Computed values

Crystal & Space group & System & Theory & Modulus of rigidity (G) [GPa] & Elastic modulus [GPa] \\
\hline
Na2HgS2 & C2/m & - & r2SCAN & 8.6 & 23 \\
RbNa2Au3Bi2 & R-3m & - & r²SCAN+rVV10 & 15.1 & 38.3 \\
IrPSe & Pca21 & - & r2SCAN & 122 & 299 \\
Ru2TiIn & Fm-3m & - & r2SCAN & 83 & 219 \\
EuAuIn4 & Cmcm & - & r2SCAN & 26 & 67 \\
Th3PbN & Pm-3m & - & r2SCAN & 30 & 81 \\
YCoC & P42/mmc & - & r2SCAN & 62 & 161 \\
Ba3Gd2Th5As10 & R-3m & - & r²SCAN+rVV10 & 44 & 110 \\
K5Au4O8F & P4/m & - & r2SCAN & 20 & 53 \\
AgGaSe2 & P-4m2 & - & r²SCAN+rVV10 & 17 & 46 \\
BeNiO3 & R3m & - & r²SCAN+rVV10 & 68 & 166 \\
PaUO4Cl2 & P-1 & - & r²SCAN+rVV10 & 34 & 84 \\
Ta2V3Cu & P6_3/mmc & - & r2SCAN & 78 & 207 \\
double perovskite Lu2CoMnO6 & - & - & r²SCAN+U & 87 & 228 \\
TiP & P6_3/mmc & - & r2SCAN & 98.4 & 241 \\
TlCuS & P4/nmm & - & r²SCAN+rVV10 & 12 & 33 \\
Cs2PtCl2F4 & I4/mmm & - & r²SCAN+rVV10 & 10 & 27 \\
Mg2VN3 & Cmc2_1 & - & r2SCAN & 58 & 153 \\
C15 HfNi2 & Fd-3m & - & r2SCAN & 94.8 & 245 \\
YGa2 & P6/mmm & - & PBE & 51.7 & 126 \\
Li6Si2O7 & P-42_1m & - & r²SCAN+rVV10 & 62 & 151 \\
NiNbS2 & P6_3mc & - & r2SCAN & 75 & 191 \\
TlAl3TeO8 & R-3m & - & r²SCAN+rVV10 & 32.3 & 82.9 \\
SmMgIn & P-62m & - & r2SCAN & 41 & 100 \\
V2B3 & Cmcm & - & r2SCAN & 253 & 590 \\
Cs2HgGeF6 & Fm-3m & - & r2SCAN & 6 & 16 \\
Cr3Ir & Pm-3n & no spin & PBE & 109 & 289 \\
cristobalite-type BPO4 & I-4 & - & r2SCAN & 66 & 148 \\
OsB & P-6m2 & nonmagnetic calculation & r2SCAN & 233 & 579 \\
FeNiP & P-62m & - & r2SCAN & 90 & 236 \\
KFe2As2 & I4/mmm & - & r2SCAN & 22.7 & 56.3 \\
Na2SrHgP2 & Pmc21 & - & r²SCAN+rVV10 & 22 & 57 \\